Computed values

GFN1-xTB (tight binding) predicts that rhombohedral ordered Si₀.₅Ge₀.₅ (R3̄m) ((0001) biaxial strain, ε = +0.5%) has a cell volume per atom of 23.3 Å³/atom.

PBE predicts that hexagonal ordered Mo₀.₅W₀.₅Ru₂Co (P6̄m2) ((0001) plane strained biaxially by +2%, remaining dimensions unchanged) has a N(E) within ~0.2 eV of EF of 1.184 states/eV per atom, a spin polarisation near the Fermi level of -3.38 %, a maximum atom-resolved spin moment of 1.461 μ_B, an energy relative to the unstrained structure of 18.85 meV atom⁻¹ and a mean in-plane stress (negative in compression) of 10.66 GPa.

PET-OMat-S (machine-learned potential) gives cubic InNb₆Sn (Pm3̄) a wavenumber of the lowest-lying optical phonon at the Brillouin zone centre (negative if imaginary) of 65.49 1/cm.

optB88-vdW gives trigonal C₂HfSi (P3m1) (P3m1 configuration, 38% heteroatomic pairs) an E_f of -0.20 eV per atom.

PBE+U predicts that monoclinic CsGdO₈W₂ (C2/c) has an E_f of -2.65 eV per atom.

PET-OMAD-S (machine-learned potential) predicts that CuGaCd (Pmmm) has an E_f of 0.01 eV per atom.

PBE gives trigonal Al₂AsBi (P3m1) an incompressibility of 50 GPa.

PBE+D3 gives rhombohedral Bi₂Se₃ a wavenumber of the lowest-lying optical phonon at the Brillouin zone centre (negative if imaginary) of 41.94 1/cm.

PBEsol predicts that tetragonal H₄Pt (I4₁md) ((001) biaxial strain, ε = +1%) has an a of 5.322 Å, a cell length c of 5.488 Å, a density ρ of 8.507 g cm⁻³, an average nearest-neighbor distance of 1.615 Å, a shortest Pt nearest-neighbour distance of 1.563 Å and a maximum distance from Pt to its first-shell neighbors of 1.836 Å.

RPBE predicts that La2FeAlO6 (P4/mmm) has a net spin moment of 0.30 μB per atom.

PBE predicts that cubic ordered Al₀.₇₅In₀.₂₅N (P4̄3m) (remark: without LO-TO splitting) has an ω_max(Γ) of 664 1/cm.

PBEsol predicts that tetragonal AuTe₂Tl (I4̄m2) ((001) plane strained biaxially by -2.25%, remaining dimensions unchanged) has a N(E) within ~0.2 eV of EF of 0.451 states/eV per atom, an average Fermi velocity of 7.058 10⁵ m/s, an energy relative to the unstrained structure of 7.720 meV atom⁻¹ and a mean in-plane stress (negative in compression) of -2.054 GPa.

PBE gives rhombohedral ordered PbHf₀.₅Ti₀.₅O₃ (R3m) (remark: without LO-TO splitting) an ω_max(Γ) of 778 1/cm.

SevenNet-l3i5 (machine-learned potential) gives monoclinic CuGaO₆Zn₄ (P2/m) (remark: without LO-TO splitting) an ω_max(Γ) of 543 1/cm.

PBE predicts that Tl2BrI (P4/mmm) (remark: doubtful) has an effective mass of electrons of 0.21 m0.

PBE predicts that monoclinic BiMn₂O₇V (Cm) ((001) biaxial strain, ε = -2%) has a net spin moment of 0.73 μB per atom.